DFT (r2SCAN) gives ZnMn₂V (P4/mmm, #123) a reflectance (450 nm) of 52 %, a reflectance (550 nm) of 50 %, a reflectance (633 nm) of 50 % and a reflectance (650 nm) of 50 %.
DFT (r2SCAN) predicts that Y₄GePS₂ (P2/m, #10) has a reflectance (450 nm) of 29 %, a reflectance (550 nm) of 30 %, a reflectance (633 nm) of 31 % and a reflectance (650 nm) of 32 %.
DFT (r2SCAN) predicts that BaN2 (I4/mmm) has a reflectance (450 nm) of 33 %, a reflectance (550 nm) of 60 %, a reflectance (633 nm) of 53 % and a reflectance (650 nm) of 54 %.
DFT (r2SCAN) predicts that ordered ZnGa₁.₅Al₀.₅ (P2₁/m, #11) has a reflectance (450 nm) of 77 %, a reflectance (550 nm) of 74 %, a reflectance (633 nm) of 73 % and a reflectance (650 nm) of 73 %.
DFT (r2SCAN) predicts that Co3Ga (Immm) has a reflectance (450 nm) of 47 %, a reflectance (550 nm) of 53 %, a reflectance (633 nm) of 59 % and a reflectance (650 nm) of 60 %.
DFT (r2SCAN) gives Ga₄Rh₅Ta (P4/mmm, #123) a reflectance (450 nm) of 46 %, a reflectance (550 nm) of 49 %, a reflectance (633 nm) of 51 % and a reflectance (650 nm) of 52 %.
DFT (r2SCAN) gives Au₂Mg₂Ca₃P₄ (P-3m1, #164) a reflectance (450 nm) of 36 %, a reflectance (550 nm) of 39 %, a reflectance (633 nm) of 34 % and a reflectance (650 nm) of 33 %.
DFT (r2SCAN) gives AlNi₂La₂ (Cmmm, #65) a reflectance (450 nm) of 56 %, a reflectance (550 nm) of 59 %, a reflectance (633 nm) of 57 % and a reflectance (650 nm) of 57 %.
DFT (r2SCAN) gives Ga₃ZnRh₄Ca₂ (P-4m2, #115) a reflectance (450 nm) of 55 %, a reflectance (550 nm) of 58 %, a reflectance (633 nm) of 61 % and a reflectance (650 nm) of 62 %.
DFT (r2SCAN) gives ordered In₀.₂₅Ga₀.₇₅ (Cmcm, #63) a reflectance (450 nm) of 88 %, a reflectance (550 nm) of 87 %, a reflectance (633 nm) of 87 % and a reflectance (650 nm) of 87 %.
DFT (r2SCAN) predicts that AgRhCa (Imma, #74) has a reflectance (450 nm) of 56 %, a reflectance (550 nm) of 56 %, a reflectance (633 nm) of 59 % and a reflectance (650 nm) of 60 %.
r2SCAN+rVV10 gives CoCaB (P4/nmm, #129) a reflectance (450 nm) of 30 %, a reflectance (550 nm) of 42 %, a reflectance (633 nm) of 42 % and a reflectance (650 nm) of 42 %.
DFT (r2SCAN) gives Rh₅LaCaAs₂ (P4/mmm, #123) a reflectance (450 nm) of 47 %, a reflectance (550 nm) of 56 %, a reflectance (633 nm) of 61 % and a reflectance (650 nm) of 61 %.
DFT (r2SCAN) predicts that NiScAs₂ (P4/nmm, #129) has a reflectance (450 nm) of 53 %, a reflectance (550 nm) of 52 %, a reflectance (633 nm) of 58 % and a reflectance (650 nm) of 58 %.
DFT (r2SCAN) gives Zn₄TaTi (F-43m, #216) a reflectance (450 nm) of 47 %, a reflectance (550 nm) of 53 %, a reflectance (633 nm) of 54 % and a reflectance (650 nm) of 54 %.
DFT (r2SCAN) gives ScY₃P₄ (Cmmm, #65) a reflectance (450 nm) of 36 %, a reflectance (550 nm) of 37 %, a reflectance (633 nm) of 38 % and a reflectance (650 nm) of 38 %.